DFT results

* hydroxylated α-quartz SiO$_{2}$(0001) with 9.7 geminal silanols per nm², etch step (*O)2Si(OH)2 + H2O(g) → (*O)Si(OH)3 + *OH (H2O breaking the Si-O back bond), 1.44 nm² cell: r2SCAN+rVV10 zero-point correction to the activation barrier from the adsorbed state -0.07 eV, difference in zero-point vibrational energy between the transition state and the separated reactants 0.02 eV, zero-point correction to the adsorption energy before reaction 0.1 eV, ΔZPE of reaction (separated reactants → product) 0.08 eV